Calculated properties

compound & symmetry & system & functional & result \\
\hline
rhombohedral ordered ZnS$_{0.5}$Te$_{0.5}$ & R3m, no. 160 & - & DFT (PBEsol) & a 4.046 angstrom; lattice parameter c 19.86 angstrom; ρ 5.137 g/cm3; mean nearest-neighbour distance 2.400 angstrom \\
Sn$_2$Ge$_2$P$_2$IBr & - & free-standing 2D crystal & DFT (PBEsol) & a 3.865 angstrom; b lattice parameter 4.490 angstrom; mean nearest-neighbour distance 2.599 angstrom; thickness t measured between outermost atomic centres 9.136 angstrom \\
monoclinic In$_3$Al$_3$Sb$_3$PAs$_2$ & Cm, no. 8 & pressure: 2 GPa & DFT (PBEsol) & a 15.81 angstrom; b lattice parameter 4.211 angstrom; lattice parameter c 10.10 angstrom; ρ 4.994 g/cm3; mean nearest-neighbour distance 2.536 angstrom; smallest first-neighbour distance of aluminum 2.388 angstrom \\
SrCr2Ge2O8 & P-3 & - & PBE+U & a 5.411 angstrom; lattice parameter c 8.287 angstrom \\